Simulation summary

Sc3PdIn3Ge2 (P-62m) by DFT (r2SCAN) -> plasma frequency 2.98 eV, rms Fermi velocity 3.84 ×10⁵ m/s, resistivity times mean free path 22.1 ×10⁻¹⁶ Ω m², lowest plasma frequency 2.45 eV, highest plasma frequency 3.22 eV, resistivity times mean free path along best axis 19.4 ×10⁻¹⁶ Ω m²